First-principles data

According to DFT-r2SCAN, Au6 Sc1 Y1 in C2/m has an optical dielectric constant (real part, 633 nm) of -3.4 and an ε2 at 633 nm of 10. According to DFT-r2SCAN, Pd8AuSi2 in Immm has an optical dielectric constant (real part, 633 nm) of -10 and an ε2 at 633 nm of 20. At the DFT-r2SCAN level, Co2 Ga2 Sn1 in P-3m1 shows an optical dielectric constant (real part, 633 nm) of 4.5 and an ε2 at 633 nm of 14. At the DFT-r2SCAN level, MgRuB in Fddd shows an optical dielectric constant (real part, 633 nm) of 5.0 and an ε2 at 633 nm of 21. According to DFT-r2SCAN, Mg7Zn3 in C2/m has an optical dielectric constant (real part, 633 nm) of -32 and an ε2 at 633 nm of 18. At the DFT-r2SCAN level, Cu1 In1 Nb1 Ni1 in F-43m shows an optical dielectric constant (real part, 633 nm) of 11 and an ε2 at 633 nm of 21. According to DFT-r2SCAN, As1 Pt1 Se2 Y4 in P2/m has an optical dielectric constant (real part, 633 nm) of 5.4 and an ε2 at 633 nm of 2.8. At the DFT-r2SCAN level, HfAu6In in C2/m shows an optical dielectric constant (real part, 633 nm) of -12 and an ε2 at 633 nm of 28. According to DFT-r2SCAN, Ge1 Mn3 in Pm-3n has an optical dielectric constant (real part, 633 nm) of 2.7 and an ε2 at 633 nm of 16. According to DFT-r2SCAN, Ge1 Zn1 Zr1 in Pnma has an optical dielectric constant (real part, 633 nm) of 4.0 and an ε2 at 633 nm of 24. According to DFT-r2SCAN, Rh9 Ti2 W1 in R3m has an optical dielectric constant (real part, 633 nm) of 15 and an ε2 at 633 nm of 40. At the DFT-r2SCAN level, Be8 Nb1 W3 in P3m1 shows an optical dielectric constant (real part, 633 nm) of 2.6 and an ε2 at 633 nm of 28. At the DFT-r2SCAN level, Ca2Cu5Al12 in R-3m shows an optical dielectric constant (real part, 633 nm) of -18 and an ε2 at 633 nm of 33. According to r2SCAN+rVV10, Sr6RhPt in Amm2 has an optical dielectric constant (real part, 633 nm) of -4.6 and an ε2 at 633 nm of 11. According to DFT-r2SCAN, Au8 Ca1 Ga4 in I4/mmm has an optical dielectric constant (real part, 633 nm) of -17 and an ε2 at 633 nm of 17. At the DFT-r2SCAN level, cubic perovskite BaNbO3 in Pm-3m shows an optical dielectric constant (real part, 633 nm) of -0.95 and an ε2 at 633 nm of 0.29.